Simulation summary

According to HSE06, W₅Se₆Te₄ in P-3m1 (remark: doubtful: it includes the strain energy of another functional's geometry) has a formation energy from the elements of -0.1 eV atom⁻¹.

At the r2SCAN level, SnAl₄Se₈ in R3m shows a computed band gap of 0.3 eV.